Ga3MoO6 in P21/m by r2SCAN+U => ρ 5.93 g/cm3, energy above the convex hull of competing phases 6 meV atom⁻¹
Na₃Os₂Sb₅ in P-1 by r2SCAN => ρ 6.05 g/cm3, energy above the convex hull of competing phases 154 meV atom⁻¹, cohesion energy 3.36 eV per atom, DOS at the Fermi level 0.25 per eV per atom
NiGa₃O₃ in P321 by r2SCAN => ρ 6.85 g/cm3, energy above the convex hull of competing phases 46 meV atom⁻¹, cohesion energy 4.66 eV per atom, DOS at the Fermi level 0.17 per eV per atom
RuB₃ in Pmm2 by r2SCAN => ρ 6.60 g/cm3, energy above the convex hull of competing phases 59 meV atom⁻¹, cohesion energy 6.39 eV per atom, DOS at the Fermi level 0.15 per eV per atom
Sc₂ZrO₅ in P31m by r2SCAN => ρ 4.57 g/cm3, cohesion energy 7.24 eV per atom
TiMo4Re2Se8 in P-1 by r2SCAN => ρ 7.58 g/cm3, energy above the convex hull of competing phases 78 meV atom⁻¹, cohesion energy 4.81 eV per atom
SrGePN₃ in Pna2₁ by r2SCAN+rVV10 => ρ 4.81 g/cm3, energy above the convex hull of competing phases 93 meV atom⁻¹, cohesion energy 4.84 eV per atom
MoMn₃As₃ in Cmcm by r2SCAN+rVV10 => ρ 7.19 g/cm3, energy above the convex hull of competing phases 64 meV atom⁻¹, cohesion energy 3.99 eV per atom, DOS at the Fermi level 0.44 per eV per atom
BiSb in Pmma by r2SCAN+D4 => ρ 8.18 g/cm3, energy above the convex hull of competing phases 27 meV atom⁻¹, DOS at the Fermi level 0.09 per eV per atom; vs experimental value: BiSb (R-3m): density = 8.392 g/cm³ (284.15 K, specific gravity of Bi-Sb alloy)
PdSi₃ in P6₃/mmc by r2SCAN => ρ 4.97 g/cm3, energy above the convex hull of competing phases 316 meV atom⁻¹, cohesion energy 4.47 eV per atom, DOS at the Fermi level 0.35 per eV per atom
La13Ti10OsO42 in R3 by r2SCAN+U => ρ 6.38 g/cm3, energy above the convex hull of competing phases 29 meV atom⁻¹
Ni₂Sb₂Se₅ in P2₁/m by r2SCAN+rVV10 => ρ 6.49 g/cm3, energy above the convex hull of competing phases 59 meV atom⁻¹, cohesion energy 3.49 eV per atom, DOS at the Fermi level 0.39 per eV per atom
NbMoO₂ in Cmc2₁ by r2SCAN => ρ 7.19 g/cm3, energy above the convex hull of competing phases 100 meV atom⁻¹, cohesion energy 6.43 eV per atom, DOS at the Fermi level 0.41 per eV per atom
MnFe₃B₂ in Fmm2 by r2SCAN => ρ 7.24 g/cm3, energy above the convex hull of competing phases 40 meV atom⁻¹, cohesion energy 5.17 eV per atom, DOS at the Fermi level 0.51 per eV per atom
BaMnSbSe₄ in P2₁/c by r2SCAN => ρ 5.38 g/cm3, energy above the convex hull of competing phases 5 meV atom⁻¹, cohesion energy 3.65 eV per atom
GaAlB₂O₆ in C2/c by r2SCAN => ρ 4.59 g/cm3, energy above the convex hull of competing phases 50 meV atom⁻¹, cohesion energy 6.19 eV per atom
MnInAl₂ in P4/nmm by r2SCAN => ρ 5.37 g/cm3, energy above the convex hull of competing phases 23 meV atom⁻¹, cohesion energy 3.38 eV per atom, DOS at the Fermi level 0.36 per eV per atom
CrRuSi₂ in P2₁ by r2SCAN => ρ 6.84 g/cm3, energy above the convex hull of competing phases 22 meV atom⁻¹, cohesion energy 5.22 eV per atom, DOS at the Fermi level 0.11 per eV per atom
La₅YGe₄ in P4/mmm by r2SCAN => ρ 6.60 g/cm3, energy above the convex hull of competing phases 304 meV atom⁻¹, cohesion energy 4.55 eV per atom, DOS at the Fermi level 0.61 per eV per atom
KCuS in Cmcm by r2SCAN+rVV10 => ρ 2.82 g/cm3, energy above the convex hull of competing phases 12 meV atom⁻¹, cohesion energy 3.56 eV per atom
Fe4Ru2O11 in Cc by r2SCAN+U => ρ 5.69 g/cm3, energy above the convex hull of competing phases 39 meV atom⁻¹
BiSnCl₅ in P-1 by r2SCAN+rVV10 => ρ 4.61 g/cm3, energy above the convex hull of competing phases -6 meV atom⁻¹, cohesion energy 3.03 eV per atom
FrPtTlSb₂ in Cmcm by r2SCAN => ρ 7.64 g/cm3, energy above the convex hull of competing phases 58 meV atom⁻¹
Cr3Co2SiC in Fd-3m by r2SCAN => ρ 7.17 g/cm3, energy above the convex hull of competing phases 48 meV atom⁻¹, cohesion energy 4.73 eV per atom, DOS at the Fermi level 0.46 per eV per atom
NiSnO₃ in Pmn2₁ by r2SCAN+U+rVV10 => ρ 6.85 g/cm3
CaMn3Ge in P6/mmm by r2SCAN => ρ 4.43 g/cm3, energy above the convex hull of competing phases 369 meV atom⁻¹, cohesion energy 3.13 eV per atom, DOS at the Fermi level 0.40 per eV per atom
SrCa₂BiN₃ in C2/m by r2SCAN => ρ 4.55 g/cm3, energy above the convex hull of competing phases 57 meV atom⁻¹, cohesion energy 4.04 eV per atom, DOS at the Fermi level 0.25 per eV per atom
MnSi₂B₂O₈ in P-3c1 by r2SCAN+U => ρ 3.30 g/cm3, energy above the convex hull of competing phases 43 meV atom⁻¹
Y₂Cu₂MgS₅ in C2/m by r2SCAN+rVV10 => ρ 4.44 g/cm3, energy above the convex hull of competing phases 42 meV atom⁻¹, cohesion energy 5.01 eV per atom
Ti₄MoNi₃ in Im-3m by r2SCAN => ρ 6.91 g/cm3, energy above the convex hull of competing phases 31 meV atom⁻¹, cohesion energy 5.10 eV per atom, DOS at the Fermi level 0.96 per eV per atom
ZrO2 in P-6, no spin by r2SCAN => ρ 6.77 g/cm3, cohesion energy 7.41 eV per atom; vs experimental value: ZrO2 (phase not stated): density = 5.9 g/cm³ (ceramic, printed as specific gravity), cohesive energy = 7.7 eV per atom (heat of atomization, solid oxide)
Ti₃AuSb₅ in P-42₁m by r2SCAN+rVV10 => ρ 8.12 g/cm3, energy above the convex hull of competing phases 69 meV atom⁻¹, cohesion energy 4.00 eV per atom, DOS at the Fermi level 0.35 per eV per atom